YGe2NbO6(010) (Amm2), 12.4 Å film
functional: SevenNet-l3i5+D3(BJ) (machine-learned potential)
surface energy per unit area: 0.73 J m⁻²

MoVC2(10-10) (P-3m1), 9.9 Å film
functional: hybrid DFT (HSE06)
remark: doubtful: it includes the strain energy of another functional's geometry
surface energy per unit area: 2.08 J m⁻²

AgCuSb(100) (I4/mmm), 8.3 Å film
functional: DFT (r2SCAN)
surface energy per unit area: 0.74 J m⁻²

K2MnH6(110) (Fm-3m), 5.7 Å film
functional: MS0
remark: doubtful: it includes the strain energy of another functional's geometry
surface energy per unit area: 0.21 J m⁻²

MgIrGe(100) (P4/nmm), 10.2 Å film
functional: hybrid DFT (HSE06)
remark: doubtful: it includes the strain energy of another functional's geometry
surface energy per unit area: 1.38 J m⁻²

Te (tellurium) (P3_121), (0001)-oriented surface, 7.9 Å film
functional: DFT (LDA)
surface energy per unit area: 0.85 J m⁻²

In2Ga3Sb5 (I-4m2), (100) surface, 4.4 Å film
functional: DFT (r2SCAN)
surface energy per unit area: 0.41 J m⁻²

TiW2(001) (I4/mmm), 19.0 Å film
functional: WC
remark: doubtful: it includes the strain energy of another functional's geometry
surface energy per unit area: 4.44 J m⁻²

Mg3Y3Pt2Al(10-10) (P-62m), 6.4 Å film
functional: mBEEF
remark: doubtful: it includes the strain energy of another functional's geometry
surface energy per unit area: 1.25 J m⁻²

Zr4CoPt(101) (P4/mcc), 6.2 Å film
functional: DFT (r2SCAN)
surface energy per unit area: 1.83 J m⁻²

WMoGe4 (P4/mmm), (110) surface, 4.7 Å film
functional: DFT (r2SCAN)
surface energy per unit area: 1.66 J m⁻²

Cs2Se (caesium selenide) (Fdd2), (010)-oriented surface, 4.8 Å film
functional: PET-OMAD-S (machine-learned potential)
surface energy per unit area: 0.07 J m⁻²